According to PBEsol, WMo<sub>2</sub> (space group P-3m1, No. 164) (+2.4% uniaxial strain parallel to [0001]) has a volume of 15.6 Å³ per atom.
At the MACE-MPA-0 (machine-learned potential) level, Mn<sub>3</sub>AlB (space group Pm-3m, No. 221) (under 10 GPa) shows a volume of 11.0 Å³ per atom.